Formula & Space group & Case & Method & Result \\
\hline
hexagonal MoP & - & -1% [11-20] uniaxial strain & PBEsol & density of states within about 0.2 eV of the Fermi level 0.376 states/eV per atom; mean Fermi velocity 6.409 10⁵ m/s; Drude plasma energy (mean over directions) 5.601 eV; resistivity times mean free path, ρλ (mean over directions) 10.99 10⁻¹⁶ Ω m²; energy relative to the unstrained cell 1.265 meV/atom; uniaxial stress, positive in tension -2.978 GPa \\
NiRuSi2Zr & #119 & - & LDA & density of states within about 0.2 eV of the Fermi level 0.460 states/eV per atom \\
NiAs-type NiS & - & - & r²SCAN & density of states within about 0.2 eV of the Fermi level 0.663 states/eV per atom; mean Fermi velocity 3.266 10⁵ m/s \\
D022 NbAl3 & I4/mmm & - & TPSS & density of states within about 0.2 eV of the Fermi level 0.130 states/eV per atom \\